Simulation summary

formula & system & theory & remark & 0 K thermochemical limit for the reaction [eV] \\
\hline
the gas-phase dissociative ionization e⁻ + Si(GeH3)F3 → Si(GeH3)F2⁺ + F + 2 e⁻ & - & r2SCAN-D4//ωB97X-D3(BJ) & not checked against measurements & 14.25 \\
electron-impact ion-pair formation from gas-phase CFCl giving CF⁺ and Cl⁻ & - & ωB97M-V//ωB97X-D3(BJ) & not checked against measurements & 8.98 \\
dissociative electron ionisation of an isolated CHF2O molecule giving neutral CHF2, O⁺ and 2 outgoing electrons & parent molecule: difluoromethoxy radical & r2SCAN-D4//ωB97X-D3(BJ) & not checked against measurements & 18.00 \\
dissociative electron ionisation of an isolated BeCl molecule (products: Be, Cl⁺, 2 e⁻) & - & PBE0-D3(BJ)//ωB97X-D3(BJ) & not checked against measurements & 17.13 \\
gas-phase ion-pair formation e⁻ + Rh(hfac)(CO)2 → Rh(CO)2⁺ + hfac⁻ + e⁻ & hfac: hexafluoroacetylacetonato & r2SCAN-D4//ωB97X-D3(BJ) & not checked against measurements; a ground state's spin is unsure & 8.48 \\
the gas-phase dissociative ionization e⁻ + SbH2(NEtMe) → SbH2 + NEtMe⁺ (rearranged) + 2 e⁻ & - & CCSD(T)//ωB97X-D3(BJ) & not checked against measurements & 7.27 \\
dissociative electron ionisation of isolated As(NCO)3 (products: As(NCO)2, NCO⁺, 2 e⁻) & - & ωB97M-V//ωB97X-D3(BJ) & not checked against measurements & 14.91 \\
gas-phase dissociative ionization e⁻ + Al(NMe2) → Al + NMe2⁺ + 2 e⁻ & - & B2GP-PLYP-D3(BJ)//ωB97X-D3(BJ) & not checked against measurements; a ground state's spin is unsure; the ion is taken intact, though it has a lower isomer & 12.59 \\
e + SOCl2 → Cl + SOCl+ + 2e (dissociative ionization, gas phase) & - & PBE0-D3(BJ)//ωB97X-D3(BJ) & not checked against measurements & 11.85 \\
gas-phase dissociative electron attachment e⁻ + TiCl3(OPh) → TiCl3⁻ + OPh & - & r2SCAN-D4//ωB97X-D3(BJ) & not checked against measurements & 1.59 \\
gas-phase dissociative ionization e⁻ + MoCp(CO)2 → Mo(CO)2 + Cp⁺ + 2 e⁻ & - & r2SCAN-D4//ωB97X-D3(BJ) & not checked against measurements; a ground state's spin is unsure & 12.40 \\
the gas-phase dissociative electron attachment e⁻ + SnOF2 → SnOF + F⁻ & - & ωB97M-V//ωB97X-D3(BJ) & not checked against measurements & 0.25 \\
gas-phase electron-impact dissociative ionization SiCl3(O2CH) + e⁻ → O2CH⁺ (rearranged) + SiCl3 + 2e⁻ & - & r2SCAN-D4//ωB97X-D3(BJ) & not checked against measurements & 12.36 \\
gas-phase dissociative ionization e⁻ + Mo(NtBu)(NMe2)2 → Mo(NtBu)(NMe2)⁺ + NMe2 + 2 e⁻ & - & r2SCAN-D4//ωB97X-D3(BJ) & not checked against measurements; a ground state's spin is unsure & 9.00 \\
gas-phase ion-pair formation e⁻ + Te(iPr)2 → Te(iPr)⁻ + iPr⁺ + e⁻ & - & CCSD(T)//ωB97X-D3(BJ) & not checked against measurements & 7.73 \\
gas-phase dissociative electron attachment e⁻ + GeMeF2 → GeMeF + F⁻ & - & CCSD(T)//ωB97X-D3(BJ) & not checked against measurements & 0.52 \\
gas-phase dissociative ionization e⁻ + GeMe3(vinyl) → GeMe3⁺ + C2H3 + 2 e⁻ & - & PBE0-D3(BJ)//ωB97X-D3(BJ) & not checked against measurements & 9.93 \\
the gas-phase ion-pair formation e⁻ + BF2(OH2) → BF(OH2)⁺ + F⁻ + e⁻ & - & ωB97M-V//ωB97X-D3(BJ) & not checked against measurements & 9.64 \\
gas-phase dissociative electron attachment e⁻ + LaCl2(OiPr) → LaCl(OiPr)⁻ + Cl & - & PBE0-D3(BJ)//ωB97X-D3(BJ) & not checked against measurements & 4.39 \\
electron-attachment-induced cleavage of vapor-phase WO(OH)2 into neutral W(OH)2 and the atomic oxygen anion & - & CCSD(T)//ωB97X-D3(BJ) & not checked against measurements; a ground state's spin is unsure & 6.23 \\
electron-attachment-induced fragmentation of vapor-phase SOCl into SO⁻ and neutral Cl & - & PBE0-D3(BJ)//ωB97X-D3(BJ) & not checked against measurements & 1.38 \\
dissociative electron ionisation of an isolated RhF2(OH) molecule giving neutral RhF(OH), F⁺ and 2 outgoing electrons & - & r2SCAN-D4//ωB97X-D3(BJ) & not checked against measurements & 21.06 \\
gas-phase dissociative ionization e⁻ + AlCl3(SMe2) → AlCl2(SMe2) + Cl⁺ + 2 e⁻ & - & CCSD(T)//ωB97X-D3(BJ) & not checked against measurements & 18.17 \\
gas-phase dissociative ionization e⁻ + SiEt(NMe2) → Si(NMe2) + C2H5⁺ + 2 e⁻ & - & CCSD(T)//ωB97X-D3(BJ) & not checked against measurements & 10.97 \\